| formula | system | functional | remark | vertical distance above the highest heavy atom of the adsorbate-free surface [Å] |
|---|---|---|---|---|
| α-Al2O3 (0001) (hydroxylated, bridging OH: 15.3 nm⁻²) | Zr atom (in C9H17N2Zr; bonded to 2 N and 5 C, and to 3 O of the surface) of the adsorbed product of the step O-H* + ZrCp(NMe2)3 → O-Zr(C5H5)(NMe2)2* + HNMe2, θ = 0.73 nm⁻² | r2SCAN+rVV10 | the product may have lower forms | 1.8 |
| adsorbate-free (111) surface of CoSi2 with Si/Co/Si as its top three atomic layers | O atom (bonded to C, and to Si of the surface; O-C 1.28 Å, O-surface Si 1.82 Å) of intact adsorbed W(CO)6, θ = 0.91 nm⁻² | r2SCAN+rVV10 | partly dissociated, with a bond stretched by over 18%; at best metastable, as a reacted form is lower | 1.7 |
| H/Ru(0001) (1 ML, fcc hollow) | N atom (in C10H31N5Ta, which has no bond to the surface; bonded to 2 C and Ta; N-C 1.45 Å, N-Ta 1.99 Å; one of 3 alike) of reacted Ta(NMe2)5 (turned into C10H31N5Ta (with H from the slab, with no bond to the surface)), θ = 0.99 nm⁻² | r2SCAN+rVV10 | other products may be lower | 6.6 |
| clean (010) surface of β-Ga2O3 | F atom (in C5HF6O2; bonded to C; F-C 1.33 Å; one of 3 alike) of reacted hexafluoroacetylacetone (enol) (split into C5HF6O2 (on Ga and O) and H (on O)), θ = 0.73 nm⁻² | r2SCAN+rVV10 | the surface is metastable, as it has a lower form; other products may be lower | 3.7 |
| Si(100)(2×1) with 0.5 ML OH and 0.5 ML H paired on each dimer, with OH confined to one side of the row | N atom (bonded to 2 C and Ta; N-C 1.45 to 1.46 Å, N-Ta 1.98 Å) of intact adsorbed Ta(NMe2)5, θ = 0.85 nm⁻² | r2SCAN+rVV10 | - | 4.5 |
| clean m-HfO2(-111) | O atom (in ClMoO2; bonded to Mo, and to Hf of the surface; O-Mo 1.76 Å, O-surface Hf 2.29 Å) of the adsorbed product of the step MoO2Cl2 → MoO2Cl* + Cl*, θ = 0.76 nm⁻² | r2SCAN+rVV10 | the product may have lower forms | 0.7 |
| amorphous InGaZnO4 with 6.9 OH per nm² | F atom (bonded to Si; F-Si 1.66 Å) of intact adsorbed SiF4, coverage 0.86 per nm² | r2SCAN+rVV10 | one small patch, and a learned potential made the glass; the surface is metastable, as it has a lower form; a bond of the surface opens | 0.0 |
| bare Ir(111) | O atom (bonded to C; O-C 1.14 Å; one of 3 alike) of intact adsorbed Mo(CO)6, coverage 0.98 per nm² | r2SCAN+rVV10 | at best metastable, as a reacted form is lower | 4.5 |
| amorphous SiO2 with 4.1 OH per nm² | Cl atom (bonded to Ta; Cl-Ta 2.33 Å; one of 4 alike) of intact adsorbed TaCl5, coverage 0.69 per nm² | r2SCAN+rVV10 | one small patch, and a learned potential made the glass; the surface is metastable, as it has a lower form | 1.6 |
| clean Mo(110) | C atom (bonded to 2 H, C and Ru, and to 3 Mo of the surface) of intact adsorbed (2,4-dimethylpentadienyl)(ethylcyclopentadienyl)ruthenium, θ = 0.89 nm⁻² | r2SCAN+rVV10 | partly dissociated, with a bond stretched by over 18% | 1.8 |
| bare (100) face of TiN | N atom (bonded to 2 C and Hf, and to Ti of the surface; N-C 1.46 to 1.47 Å, N-Hf 2.29 Å, N-surface Ti 2.28 Å; one of 2 alike) of intact adsorbed HfCp(NMe2)3, θ = 0.86 nm⁻² | r2SCAN+rVV10 | - | 2.3 |
| hydroxylated anatase TiO2(001) at a terminal OH coverage of 4.7 nm⁻² | N atom (in C11H24HfN3; bonded to 2 C and Hf; N-C 1.45 Å, N-Hf 2.08 Å) of reacted HfCp(NMe2)3 (turned into C11H24HfN3 (with H from the slab, on O)), θ = 0.78 nm⁻² | r2SCAN+rVV10 | the real surface's full reconstruction is left out; other products may be lower | 4.3 |
| amorphous Si3N4 bearing 4.3 NH2 groups and 4.3 NH groups per square nanometer | F atom (bonded to Si; F-Si 1.62 Å) of intact adsorbed SiF4, θ = 0.86 nm⁻² | r2SCAN+rVV10 | one small patch, and a learned potential made the glass; the surface is metastable, as it has a lower form; at best metastable, as a reacted form is lower | 1.3 |
| bare AlN(10-10) | F atom (in F4W; bonded to W; F-W 1.83 Å) of reacted WF6 (split into F4W (on Al and N) and 2 × F (on Al)), coverage 1.08 per nm² | r2SCAN+rVV10 | other products may be lower | 2.2 |
| bare (110) face of RuAl | Nb atom (in Cl3Nb; bonded to 3 Cl, and to 2 Ru and 2 Al of the surface) of reacted NbCl5 (split into Cl3Nb (on Al and Ru) and 2 × Cl (on Al and Ru)), θ = 1.00 nm⁻² | r2SCAN+rVV10 | other products may be lower | 2.1 |
| clean W(110) | C atom (bonded to 3 F and C; C-F 1.33 to 1.39 Å, C-C 1.50 Å) of intact adsorbed hexafluoroacetylacetone (enol), θ = 0.88 nm⁻² | r2SCAN+rVV10 | - | 3.0 |